First-principles data

Formula, Symmetry, lab value, Theory, Formation enthalpy [eV per atom]
Cs2Ag2GeS4, P2/c, -, DFT-r2SCAN, -0.77
Cs2LiScBr6, P63mc, -, r2SCAN+rVV10, -2.03
PbSb2F12, Pa-3, -, r2SCAN+rVV10, -2.58
Zn₂ZrTiN₄, Pc, -, HSE06+D3, -1.03
germanium monosulfide (GeS), P3̄m1, "GeS (orthorhombic, Pnma): formation enthalpy -69 kJ/mol", r2SCAN+D4, -0.20
lead tetrafluoride (PbF₄), I4/mmm, formation enthalpy -225 kcal/mol (298 K), optB86b-vdW, -1.90
MoRuSi, Pnma, -, DFT-r2SCAN, -0.40
silver bismuth tetraiodide (AgBiI₄), P2/m, -, r2SCAN+rVV10, -0.41
CaCoSi, P4/nmm, -, r2SCAN+rVV10, -0.48
Na3AsS4, P-421c, -, DFT-PBEsol, -0.77
LaRh2B2C, I4/mmm, -, DFT-r2SCAN, -0.67
GdOBr, P4/nmm, -, r2SCAN+rVV10, -3.22